r2SCAN+rVV10 run on monoclinic PbGe2F6 [C2/m], (010) surface, 13.9 Å film finished: electron affinity = 2.17 eV
GGA-PBEsol run on orthorhombic intermetallic Ti2Cu3Al3 [Pmmm], neutral antisite Ti on the Al sublattice (site 1 of 3), 32-atom cell, from the pure elements finished: E_f = 0.86 eV
r2SCAN+D3(BJ) run on monoclinic InSeS [P21/c] finished: theoretical widest band gap in the vicinity of the Fermi level = 1.641 eV, theoretical energy separation between the highest filled and lowest empty states = 1.641 eV
r2SCAN meta-GGA run on tetragonal ordered Mg0.4Cd0.6S0.8Te0.2 [I-4m2], Ga dopant on a Cd site (next to 4 S), 1 in 15 finished: a = 4.223 Å, lattice parameter c = 29.07 Å, ⟨dNN⟩ (dopant site, 4-fold coordination) = 2.374 Å, atomic volume change ΔΩ/Ω0 = -0.142 %
HSE06 hybrid DFT run on SnGe7Se7Te [Pm], neutral Cu interstitial, 32-atom cell, from the pure elements (remark: doubtful: it includes the strain energy of another functional's geometry) finished: E_f = 0.94 eV
r2SCAN meta-GGA run on monoclinic Au2SiO3 [Cc] (remark: doubtful: two programs disagree under PBEsol) finished: mean distance to the closest neighbouring atom = 1.755 Å, b = 11.39 Å, lattice parameter c = 5.007 Å
GGA-PBEsol run on tetragonal intermetallic VPd2Au2 [I4/mmm] finished: mean atomic volume = 15.2 Å^3/atom
SevenNet-l3i5 (machine-learned potential) run on tetragonal cobalt zinc silicide (Co2ZnSi) [P4/mmm] finished: lowest optical phonon frequency at Γ (imaginary shown as negative) = 135.6 cm-1
GGA-PBEsol run on MgSiPAs, thin film exposing the (010) face, about 8 Å thick ({110} on the underlying tetragonal axes), with Bi for the outermost As finished: mean distance to the closest neighbouring atom = 2.370 Å, separation of the outermost nuclei along the surface normal = 7.845 Å, distance from a substituted site to the nearest host atom in the film = 2.538 Å
vdW-DF-cx run on hexagonal intermetallic ScNi2Al3 [P63/mmc] finished: DOS within ~0.4 eV of EF = 0.423 states/eV per atom
r2SCAN meta-GGA run on monoclinic GeSi7C7Sn [Cm] finished: a = 10.79 Å, b = 3.190 Å, lattice parameter c = 11.33 Å
r2SCAN meta-GGA run on AlB2-type tantalum diboride [P6/mmm], (11-20) surface, 6.2 Å film finished: surface energy σ = 2.34 J m-2
r2SCAN meta-GGA run on orthorhombic In3P2As [Pmm2], Ge dopant on an As site, 1 in 4 finished: energy of substitution = 1.57 eV
r2SCAN+D3(BJ) run on infinite-layer CuSrO2, Mo dopant on a Sr site, 1 in 8 (remark: doubtful: differences from other cells or methods may come from unequal k-meshes, smearings or other settings) finished: highest spin moment of any atom = 1.292 μ_B
GGA-PBEsol run on rutile titanium dioxide [P42/mnm], Ca dopant on a Ti site, 1 in 16 (remark: doubtful: the moment doesn't fit the electron count, so bands are partly filled on this k-mesh) finished: total magnetization of the cell = 0.872 μ_B, highest spin moment of any atom = 0.064 μ_B
r2SCAN meta-GGA run on Ag7Al3 [P-1], Pb substituting for Al (next to 12 Ag), 1 in 9 finished: a = 4.158 Å, b = 5.718 Å, lattice parameter c = 7.692 Å, ⟨dNN⟩ (dopant site, 12-fold coordination) = 3.002 Å, atomic volume change ΔΩ/Ω0 = 2.832 %
HSE06 hybrid DFT run on ScPtPd2 [P4/mmm] finished: DOS within ~0.4 eV of EF = 0.462 states/eV per atom
r2SCAN meta-GGA run on monoclinic silver lead bromide (Ag2PbBr4) [C2/m], Cl dopant on a Br site (2-fold site), 1 in 16 finished: energy of substitution = -0.21 eV
DFT-LDA run on In4GaNAs4 [I-4], (100) surface, 18.2 Å film finished: IP = 4.99 eV
SevenNet-0 (machine-learned potential) run on rhombohedral intermetallic NiCu3Al3 [R3m] finished: mean atomic volume = 13.2 Å^3/atom
rSCAN run on SrH4N2 [I41/amd], (110) surface, 7.7 Å film finished: electron affinity = 1.67 eV
r2SCAN+rVV10 run on Rb4MnBr6 [R-3c] finished: highest spin moment of any atom = 4.630 μ_B
optPBE-vdW run on rhombohedral intermetallic Sr2Ca2Zn3 [R-3m], (10-11) surface, 8.9 Å film finished: work function Φ = 2.99 eV
rev-vdW-DF2 run on orthorhombic ordered Ba0.5Sr0.5PtSn3 [Amm2] (remark: doubtful: it includes the strain energy of another functional's geometry) finished: enthalpy of formation = -0.66 eV/atom
vdW-DF3-opt2 run on tetragonal zirconium zinc antimonide (ZrZn2Sb) [I-4m2], (100) surface, 7.9 Å film (remark: doubtful: it includes the strain energy of another functional's geometry) finished: surface energy σ = 1.35 J m-2
HISS run on hexagonal intermetallic Mg3RuPd2Sn3 [P-62m], (10-10) surface, 13.1 Å film (remark: doubtful: it includes the strain energy of another functional's geometry) finished: surface energy σ = 1.10 J m-2
GGA-PBEsol run on monoclinic intermetallic MnNi3Ga [C2/c] finished: a = 4.246 Å, b = 12.89 Å, lattice parameter c = 4.252 Å, density = 8.884 g cm⁻³, mean distance to the closest neighbouring atom = 2.465 Å, ∠(a, c) of the conventional cell = 104.9 deg
DFT-LDA run on orthorhombic intermetallic MoPt [Pmma], (110) surface, 8.1 Å film (remark: doubtful: it includes the strain energy of another functional's geometry) finished: surface energy σ = 3.22 J m-2
PET-OMat-S (machine-learned potential) run on FeNi5 [Amm2], Pt substituting for Fe, 1 in 6 finished: energy of substitution = 0.03 eV
HSE06 hybrid DFT run on yttrium copper arsenide (Y2CuAs2), thin film exposing the (11-20) face, about 8 Å thick (on the ordered crystal's own axes) finished: theoretical energy band gap = 0.00 eV
GGA-PBEsol run on double perovskite RuLa2NaO6, Ba dopant on a La site, 1 in 8 (remark: not the ground state) finished: total magnetization of the cell = 11 μ_B, highest spin moment of any atom = 1.496 μ_B
MACE-MPA-0 (machine-learned potential) run on monoclinic CdCu2SiS3Se [Cm], Cl dopant on a S site (site 1 of 2), 1 in 12 finished: energy of substitution = 0.15 eV